Computed values

Crystal, Symmetry, Case, Method, Remark, Result
SnBiBr, P3m1, -, TPSS, -, density of states within about 0.2 eV of the Fermi energy 0.433 states/eV per atom; Fermi-surface average of vF 7.899 10⁵ m/s
ScCoBC, P4mm, -, rVV10, -, density of states within about 0.2 eV of the Fermi energy 0.578 states/eV per atom
LiCo2GaO4 (lithium cobalt gallium oxide), No. 12, (001)-plane biaxial strain: +1%, PBEsol, doubtful, density of states within about 0.2 eV of the Fermi energy 0.085 states/eV per atom
ZrNbC2, P4/mmm, -, PBEsol, -, density of states within about 0.2 eV of the Fermi energy 0.317 states/eV per atom; Fermi-surface average of vF 6.659 10⁵ m/s